| Crystal | Space group | Functional | Total magnetic moment per atom [μB per atom] |
|---|---|---|---|
| La3PtTe2 | I4/mmm | r2SCAN+rVV10 | 0.03 |
| Ta2Cr3Al | #166 | DFT-r2SCAN | 0.00 |
| VZn2 | Cmcm | DFT-r2SCAN | 0.00 |
| Eu2IrH6 | #225 | DFT-r2SCAN | 1.58 |
| Cs2MnGeCl6 | Fm-3m | r2SCAN+U+rVV10 | 0.00 |
| Sr2AgRhO6 | P21/c | DFT-r2SCAN | 0.40 |
| Zr2FeAu | #123 | DFT-r2SCAN | 0.00 |
| Ba6Sr2Ag | P-6m2 | DFT-r2SCAN | 0.00 |
| Rb3UF8 | I4/mmm | r2SCAN+U | 0.08 |
| Ca5CrN5 | #12 | DFT-r2SCAN | 0.00 |
| MoHC2O3Cl6 | #2 | r2SCAN+U+rVV10 | 0.08 |
| La5Sn2Si | #55 | DFT-r2SCAN | 0.33 |
| SrLaGe2 | #26 | DFT-r2SCAN | 0.18 |
| YSc2In | #123 | DFT-r2SCAN | 0.46 |
| SrMn2F6 | P-31m | r2SCAN+U | 1.11 |
| LaY12In3 | #123 | DFT-r2SCAN | 0.00 |
| K2CuNiF6 | #123 | r2SCAN+U | 0.10 |
| V4WMn | #10 | DFT-r2SCAN | 0.00 |
| Fe3Pd8 | #12 | DFT-r2SCAN | 1.11 |
| Fe8Al3 | #166 | DFT-r2SCAN | 1.77 |
| Cs2MgU3O12 | #166 | DFT-r2SCAN | 0.07 |
| V2Fe | #139 | DFT-r2SCAN | 0.00 |
| Gd2ReO5 | #87 | DFT-r2SCAN | 0.00 |
| Co2HfGe | #225 | DFT-r2SCAN | 0.50 |